At the mBEEF level, CH7F5N6O2S (space group P-1) (external pressure of 3 GPa) shows a computed direct band gap of 3.688 eV.

According to HSE12s, Mg3Pb3Se2Te4 (space group P3m1) has a computed direct band gap of 1.228 eV.

At the MS0 level, GaAl2BN4 (space group P2/m) shows a computed direct band gap of 2.701 eV.

At the DFT-LDA level, stannite Cu2CdSiTe4 (space group I-42m) shows a computed direct band gap of 0.307 eV.

At the M05-2X level, C4H5N2O3P (space group P21/c) (external pressure of 2 GPa) shows a computed direct band gap of 6.790 eV.

At the B3PW91 level, LaBiGeN2O2 (space group P3m1) (lattice parameters set to LaLuGeN2O2 values) shows a computed direct band gap of 2.781 eV.

At the hybrid DFT (HSE06) level, AuPF6 (space group C2/c) shows a computed direct band gap of 4.319 eV.

According to WC, Li2HCl (space group R-3m) (under biaxial strain of +3% in the (0001) plane) has a computed direct band gap of 3.834 eV.